DFT results

Q: What does r2SCAN+rVV10 give for H-passivated Si(110) slab, one H per top Si atom, with 9.6 H per square nanometre adsorbed on it (1.25 nm² supercell) (remark: a rebuilt layer, which a real surface needn't reach)?
A: The number of broken back bonds per cell is 11.